Simulation summary

crystal, symmetry, case, functional, remark, result
CoAgCu4 (110), P4mm, 3.7 Å film, HSE06 hybrid DFT, -, density of electronic states g(E) within roughly 0.2 eV on either side of the Fermi level 0.246 states/eV per atom; max. atomic spin moment ms 2.029 μB
cesium lead bromide, Cmcm, "S at the Br position (S_Br) (4-fold site), 1 in 18", r2SCAN meta-GGA, -, a 4.517 angstrom; b 15.07 angstrom; unit cell dimension c 11.26 angstrom; average nearest-neighbor distance at the 2-coordinate dopant site 2.643 angstrom; change in average atomic volume -1.500 %
Fr3Ag3Sb2, R-3m, -, DFT (PBEsol), -, hole effective mass (harmonic mean over directions) 0.617 m_e; G_Hill 6.32 GPa; Young's modulus (Voigt–Reuss–Hill average) 16.97 GPa; C11 27.09 GPa; C12 11.57 GPa; C13 12.77 GPa
Ga8As3Sb5, Amm2, "neutral Ga vacancy defect (v_Ga) (site 2 of 6), 32-atom cell, from the pure elements", SG4, doubtful: it includes the strain energy of another functional's geometry, defect formation enthalpy ΔHf 2.19 eV
ScU3Co6Ge2, P3m1, -, WC, doubtful: it includes the strain energy of another functional's geometry, alloy formation enthalpy from the P63/mmc parent compounds U2Co3Ge and Sc2Co3Ge 23.90 meV per atom
K2PbSn2Se4, C2/m, -, r2SCAN meta-GGA, -, cell volume per atom 31.2 Å³ per atom
U2O4BrCl, -, atomically thin sheet, optB86b-vdW+U+SOC, doubtful: it includes the strain energy of another functional's geometry, alloy formation energy referenced to the corresponding UO2Br and UO2Cl sheets -0.375 meV per atom
TaMn2Ge, Fm-3m, "(110) surface, 4.2 Å film", r2SCAN meta-GGA, -, net magnetization 1.30 μB per atom
CaIn2SnBi2, Pmc21, -, r2SCAN meta-GGA, -, E_form -0.23 eV atom⁻¹
Mo8Cr, I4/mmm, -, MS1, -, density of electronic states g(E) within roughly 0.2 eV on either side of the Fermi level 0.569 states/eV per atom
Sc4PdIn3 (110), P4/mmm, 4.6 Å film, r2SCAN+D3(BJ), -, work function Φ 3.60 eV
Ta4Al3, P6/mmm, "neutral N interstitial, 28-atom cell", MGGAC, -, density of electronic states g(E) within roughly 0.4 eV on either side of the Fermi level 0.598 states/eV per atom